[r2SCAN+rVV10] Ge1 O3 Tl2 (Cmc2_1, no. 36): E_exf per unit area = 24.5 meV/Å², exfoliation energy per atom = 55 meV per atom, monolayer ionization potential = 5.51 eV, monolayer electron affinity = 2.38 eV
[r2SCAN+rVV10] C5H7AgO2 (P21/c): E_exf per unit area = 12.5 meV/Å², exfoliation energy per atom = 11 meV per atom, monolayer ionization potential = 4.55 eV, monolayer electron affinity = 1.75 eV
[r2SCAN+rVV10] C4 F9 O3 Rb1 S1 (P2_1/c, no. 14): E_exf per unit area = 10.9 meV/Å², exfoliation energy per atom = 9 meV per atom, monolayer ionization potential = 7.46 eV, monolayer electron affinity = 1.14 eV
[r2SCAN+rVV10] Ba1 Ca1 Ga1 Pd1 (R3m, no. 160): E_exf per unit area = 35.2 meV/Å², exfoliation energy per atom = 150 meV per atom, E_exf (lower-energy stacking) = 36.4 meV/Å², monolayer density of states at the Fermi level = 0.77 per eV per atom, vacuum level shift ΔE_vac across the layer = 0.28 eV